Simulation summary

With DFT (LDA), we obtain for the (11-20) face of rhombohedral AgHF2 in R-3m (thickness t = 7.4 Å) an electron affinity χ of 4.75 eV.